Calculated properties

Crystal  Space group  Method  Average DOS within approximately ±0.2 eV of the Fermi level [states/eV per atom]
orthorhombic SrInSn<sub>4</sub>  #71  r2SCAN+SOC  0.377